{"formula": "a-SiO2 with 4.1 surface OH sites per nm²", "case": "band of the N-C stretch of CH2 bonded to C and N (mixed with the N-C stretch of CH3 bonded to N; skeletal bend at Hf bonded to two N and two O; 2 modes per cell) at the reacting site after the step O-H* + O-Hf(NEtMe)3* → (O)2Hf(NEtMe)2* + HNEtMe (earlier: Hf(NEtMe)4 binds at O-H and loses NEtMe as HNEtMe), A_cell = 1.5 nm²", "xc": "PBEsol", "remark": "not checked against measurements; one small patch, and a learned potential made the glass; the product may have lower forms; rough, from few k-points", "absolute IR intensity A per cell (E ∥ surface, both directions summed) [km/mol]": 100}
{"formula": "Si(100)-(2×1):H with one H bonded to each Si of every dimer", "case": "band of the C-H stretch of CH2 bonded to two C (mixed with the antisymmetric C-H stretch of CH2 bonded to C and Si; one mode per cell) at the reacting site after the step Si-H* + Si(nPr)Cl3 → Si-Si(nPr)Cl2* + HCl, A_cell = 1.2 nm²", "xc": "PBEsol", "remark": "not checked against measurements; the product may have lower forms", "IR intensity per cell with the field normal to the surface [km/mol]": 0.0}
{"formula": "β-Si3N4(0001) with 6.0 NH2/nm² and 6.0 NH/nm²", "case": "band of the scissor of NH2 bonded to Si (6 modes per cell) at the reacting site after the step N-H* + MoF6 → N-MoF5* + HF, A_cell = 1.5 nm²", "xc": "r²SCAN+rVV10", "remark": "not checked against measurements; the product may have lower forms", "IR intensity per cell with the field normal to the surface [km/mol]": 150}
{"formula": "germanium (100)-(2×1) surface with one SH group and one hydrogen atom per dimer and the groups lined up on one side of the row", "case": "band of the Ge-H stretch of GeH bonded to three Ge (4 modes per cell), A_cell = 1.3 nm²", "xc": "PBEsol", "remark": "not checked against measurements; rough, from few k-points", "absolute IR intensity A per cell (E ∥ surface, both directions summed) [km/mol]": 180}
{"formula": "bare Cu(111)", "case": "band of the in-plane vibration of H bonded to three Cu (2 modes per cell) at the reacting site after the step EtSH → SEt* + H* (EtSH dissociates at a bond to H), 0.9 nm² cell", "xc": "r²SCAN+rVV10", "remark": "not checked against measurements; the product may have lower forms", "IR intensity per cell with the field normal to the surface [km/mol]": 0.0}
{"formula": "HfO2(-111) (monoclinic, hydroxylated, terminal OH 2.3/nm², bridging OH 2.3/nm²)", "case": "band of the Hf-O stretch of O bonded to Hf and Si (mixed with the skeletal bend at Si bonded to three C and O; one mode per cell) at the reacting site after the step O-H* + SiMe3Cl → O-SiMe3* + HCl, A_cell = 1.3 nm²", "xc": "PBEsol", "remark": "not checked against measurements; the product may have lower forms; less sure, as it couples to atoms that were held; rough, from few k-points", "absolute IR intensity A per cell (E ∥ surface, both directions summed) [km/mol]": 57}
{"formula": "hydroxyl-terminated α-Al2O3(0001) (15.3 μ-OH/nm²)", "case": "band of the rock of CH3 bonded to Si (the 2nd highest in wavenumber of 3 such; 2 modes per cell) at the reacting site after the step O-H* + SiMe3(NMe2) → O-SiMe3* + HNMe2, A_cell = 1.4 nm²", "xc": "PBEsol", "remark": "not checked against measurements; the product may have lower forms", "IR intensity per cell with the field normal to the surface [km/mol]": 2.9}
{"formula": "fluorinated monoclinic ZrO2(-111), with 18.0 F per nm²", "case": "band of the Zr-F stretch of F bonded to two Zr (mixed with the antisymmetric Zr-F stretch of F bonded to three Zr; skeletal bend at Zr bonded to five F and three O; 6 modes per cell), A_cell = 1.3 nm²", "xc": "rev-vdW-DF2", "remark": "not checked against measurements; less sure, as it couples to atoms that were held", "IR intensity per cell with the field normal to the surface [km/mol]": 57}